Computed values

| compound | symmetry | system | theory | remark | result |
|---|---|---|---|---|---|
| monoclinic zirconium(IV) oxide | P21/c | (La_{Zr} + Ta_{Zr}) complex, charge 0, atom: O with 1 Ta at 1.96 Å and 2 Zr at 2.16 to 2.21 Å, 2.0 Å from the defect | HSE06 ΔSCF on r²SCAN geometries | such values missed their lab check | O 1s binding energy shift with respect to the corresponding site in the pristine bulk 0.42 eV; O 1s core-level shift with respect to the site-averaged pristine bulk value 0.17 eV |
| sapphire (aluminum(III) oxide) | - | (Ge_{Al} + Ge_{Al}) complex, q = +1, S = 1/2, approximately C3 symmetry | DD-PBE0 on HSE06 geometries | this charge is never the stable one | combined contribution of all aluminum atoms to the net spin magnetisation 0.01 electrons; combined contribution of all germanium atoms to the net spin magnetisation 0.41 electrons; combined contribution of all oxygen atoms to the net spin magnetisation 0.58 electrons |